Computed values

Calculations on HfCl4 adsorbed on a full inhibitor layer of imidazole (bound by imidazole → C3H3N2* + ½ H2; 6.1 per nm²) on clean tungsten (110) surface (1.48 nm² surface unit cell, gas-phase pressure of 10 Pa) with transition-state theory on rev-vdW-DF2//r2SCAN+rVV10 (remark: not checked against measurements; with estimated vibrations) yield a log10 of the equilibrium fractional coverage by the intact molecule at 250 °C, ignoring reactions of -6.0.